Computed values

diamond (C), S–Si complex (S_C–Si_C) by r2SCAN -> lowest energy found at a separation of 2.52 Å relative to the nearest-neighbor pair (charge state +2) -0.68 eV, lowest energy found at a separation of 2.95 Å relative to the nearest-neighbor pair (charge state +2) -0.61 eV, lowest energy found at a separation of 3.56 Å relative to the nearest-neighbor pair (charge state +2) -0.54 eV
CsAsSe2 (space group Pbca, orthorhombic), As on the Se site (As_Se), 8c site (0.02, 0.63, 0.72) by HSE06 -> (+1/0) level relative to the valence band maximum 0.43 eV, (+1/0) level's depth below the conduction band minimum 1.57 eV, (0/−1) level relative to the valence band maximum 0.90 eV, (0/−1) level's depth below the conduction band minimum 1.10 eV
zircon (ZrSiO4), La–H complex (La_Zr–H_i) by HSE06 -> magnetic moment (q = +2) 2 μ_B, magnetic moment (q = 0) 0 μ_B, magnetic moment (q = -2) 0 μ_B
ordered W0.5Mo0.5Se2 (space group P-6m2, hexagonal), Re atom occupying a Mo lattice site (Re_Mo) by r2SCAN+rVV10 with HSE06 band edges -> (+1/0) level relative to the valence band maximum 0.86 eV, (+1/0) level's depth below the conduction band minimum 0.56 eV
barium tin sulfide (Ba4SnS5) (space group I4, tetragonal), Ba vacancy hopping, ion charge: 2, path: the easiest that leads in all three directions by r2SCAN+rVV10 on a learned potential's paths -> 3D migration barrier 1.27 eV
spodumene (LiAlSi2O6), Al vacancy defect (Vac_Al) by r2SCAN with HSE06 band edges -> number of unpaired spins in charge state -2 1, number of unpaired spins in charge state -3 0.00
sulvanite Cu3NbSe4 (space group P-43m, cubic), neutral Nb vacancy defect (Vac_Nb), μ_Nb at the Nb-rich limit by r2SCAN -> formation energy 5.53 eV
Sr3Ca3Au4 (space group Amm2), (010) surface, ending in half a plane of Ca over Sr by r2SCAN -> electron work function 2.71 eV